First-principles data

Crystal & Symmetry & System & Functional & Result \\
\hline
Ag3Cu3Al2 & Pm & on the lattice of Ag3Cu3Sn2 & LDA & average nearest-neighbor distance ⟨d_NN⟩ 2.669 Å; ⟨d_NN⟩ (Al site, 12-fold coordination) 2.797 Å \\
Si4TiZr & C2/m & +1% (010) biaxial strain, out-of-plane dimension fixed & r2SCAN & average nearest-neighbor distance ⟨d_NN⟩ 2.529 Å; smallest first-neighbour distance of silicon 2.341 Å; maximum first-shell Si–neighbour separation r_max 2.914 Å \\
NbSe4W & P-6m2 & using the NbWS4 cell parameters & PBE+D3(BJ) & average nearest-neighbor distance ⟨d_NN⟩ 2.525 Å; ⟨d_NN⟩ (Se site, 3-fold coordination) 2.525 Å \\
Co3Ge2SiZr3 & P-6 & using the Ti3Co3Ge2Si cell parameters & PBEsol & average nearest-neighbor distance ⟨d_NN⟩ 2.416 Å; ⟨d_NN⟩ (Zr site, 7-fold coordination) 2.631 Å \\
C5Hf3VW & R3m & using the Ti3VWC5 cell parameters & r2SCAN & average nearest-neighbor distance ⟨d_NN⟩ 2.127 Å; ⟨d_NN⟩ (Hf site, 6-fold coordination) 2.189 Å \\
CsW2N6 & Fd-3m & on the lattice of CsW2O6 & PBE & average nearest-neighbor distance ⟨d_NN⟩ 2.099 Å; ⟨d_NN⟩ (N site, 2-fold coordination) 1.954 Å \\
Al2As4Ga3Sb & R3m & +1.6% (0001) biaxial strain, out-of-plane dimension fixed & PBEsol & average nearest-neighbor distance ⟨d_NN⟩ 2.489 Å; smallest first-neighbour distance of gallium 2.468 Å; maximum first-shell Ga–neighbour separation r_max 2.656 Å \\
Co6Ge6Zr & P6/mmm & +3% (0001) biaxial strain, out-of-plane dimension fixed & PBE & average nearest-neighbor distance ⟨d_NN⟩ 2.479 Å; smallest first-neighbour distance of germanium 2.459 Å; maximum first-shell Ge–neighbour separation r_max 2.701 Å \\
CuBiNF & R3m & on the lattice of CuBiNH & rev-vdW-DF2 & average nearest-neighbor distance ⟨d_NN⟩ 2.229 Å; ⟨d_NN⟩ (F site, 3-fold coordination) 2.160 Å \\
Au2BiSbS4 & Cc & +1.5% uniaxial strain along [001], other dimensions held & PBE & average nearest-neighbor distance ⟨d_NN⟩ 2.396 Å; smallest first-neighbour distance of bismuth 2.540 Å; maximum first-shell Bi–neighbour separation r_max 2.920 Å \\
Al2CoTi & Pmmm & using the TiCoCu2 cell parameters & PBE & average nearest-neighbor distance ⟨d_NN⟩ 2.412 Å; ⟨d_NN⟩ (Al site, 12-fold coordination) 2.612 Å \\
S4Se4Ti3Zr & P3m1 & using the ZrSn3S4Se4 cell parameters & rev-vdW-DF2 & average nearest-neighbor distance ⟨d_NN⟩ 2.568 Å; ⟨d_NN⟩ (Ti site, 6-fold coordination) 2.545 Å \\